DFT results

compound & system & functional & remark & reaction energy (to the separated products) [eV] & reaction energy (to the adsorbed products, before desorption) [eV] & desorption energy of the gaseous product [eV] \\
\hline
otherwise H-covered Si(001)-2×1 & reaction SiH2CH3* + H* → SiH2* + CH4(g) (elimination from an adsorbed fragment; the group's CH3 leaves with the other site's H) at neighbouring atoms of two dimers in one row (Si-SiH2CH3 and Si-H), 2.36 nm² cell & ωB97M-V//r2SCAN+rVV10 & not checked against measurements; the path's product lies well above the lowest & 2.74 & 2.57 & 0.17 \\